Computed values

crystal & space group & functional & V/N [A^3/atom] \\
\hline
Zn₂Hg₃S₃Se₂ & Cm & Stillinger-Weber (force field) & 24 \\